| crystal | space group | system | theory | remark | formation energy [eV] |
|---|---|---|---|---|---|
| orthorhombic Hf2WIrO8 | Cmm2, #35 | neutral hafnium vacancy (site 1 of 2), 24-atom cell, from the pure elements | r2SCAN meta-GGA | doubtful | 9.4 |